DD-r2SCAN run on 4H-SiC, As-Sc pair (As(Si)–Sc(Si)), on the hexagonal site of Si and the quasi-cubic site of Si, net spin 1 μB at charge +1 and 0 μB at charge 0 (remark: such values missed their lab check) finished: vertical emission energy if radiative (electron capture at charge +1) = 2.66 eV, vertical photoionization energy (hole release from charge +1) = 0.84 eV
r2SCAN run on amorphous In-Zn oxide (In:Zn = 1:2), H atom (neighbours Zn at 1.62 Å (which has 3 O), In at 2.04 Å (4 O); nearest O at 2.53 and 2.62 Å) at an O vacancy holding two H (charge 0; as two H on metals; the missing O was bonded to 1 In and 3 Zn; nearest metals Zn at 1.8 Å, In at 1.8 Å, Zn at 2.2 Å, Zn at 2.7 Å and In at 3.2 Å) (remark: such values missed their lab check, which had only other elements; a learned potential made the glass) finished: quadrupole coupling C_Q of ²H = 0.048 MHz, field-gradient asymmetry η = 0.64
PW6B95-D3(BJ)//ωB97X-D3(BJ) run on gas-phase ligand exchange between SnH3(CH3) and AlH3 to form SnH4 and AlH2(CH3) (remark: not checked against measurements) finished: activation enthalpy at 298 K (from separated reactants, singlet path) = 32.5 kJ/mol
harmonic transition-state theory on optB88-vdW//rev-vdW-DF2 run on reaction IrO(Cp)* → Ir(Cp)* + O* on Ir(211) (remark: the same calculation in rev-vdW-DF2 missed its lab check on barriers; an adsorbate's ring lies on the surface, and has nearly left its metal) finished: log10 of the forward rate constant in s⁻¹ (200 °C) = 9.3, log10 of the forward rate constant in s⁻¹ (300 °C) = 9.9, log10 of the forward rate constant in s⁻¹ (400 °C) = 10.3